Computed values

G0W0@ωB97X-D3(BJ)//ωB97X-D3(BJ) predicts that gaseous CF3CF2CHF2 (name: 1,1,1,2,2,3,3-heptafluoropropane) (remark: not checked against measurements) has a binding energy of occupied level 9 counted down from the HOMO, degenerate levels counted once of 20.5 eV, a binding energy of occupied level 10 counted down from the HOMO, degenerate levels counted once of 21.4 eV, a binding energy of occupied level 11 counted down from the HOMO, degenerate levels counted once of 21.7 eV, a binding energy of occupied level 12 counted down from the HOMO, degenerate levels counted once of 23.2 eV, a binding energy of occupied level 13 counted down from the HOMO, degenerate levels counted once of 24.8 eV and a binding energy of occupied level 14 counted down from the HOMO, degenerate levels counted once of 26.9 eV.
G0W0@ωB97X-D3(BJ)//ωB97X-D3(BJ) gives gaseous Se(CF3)2 (name: bis(trifluoromethyl)selenium) (remark: not checked against measurements) a binding energy of occupied level 9 counted down from the HOMO, degenerate levels counted once of 20.2 eV, a binding energy of occupied level 10 counted down from the HOMO, degenerate levels counted once of 20.9 eV, a binding energy of occupied level 11 counted down from the HOMO, degenerate levels counted once of 23.0 eV, a binding energy of occupied level 12 counted down from the HOMO, degenerate levels counted once of 24.1 eV, a binding energy of occupied level 13 counted down from the HOMO, degenerate levels counted once of 25.8 eV and a binding energy of occupied level 14 counted down from the HOMO, degenerate levels counted once of 38.9 eV.